Computed values

Q: What does r2SCAN+rVV10 give for AuTe2Br (Cmcm, No. 63)?
A: The density is 7.67 g/cm^3, the decomposition energy (negative if stable) is 50 meV atom⁻¹ and the energy of cohesion is 2.75 eV per atom.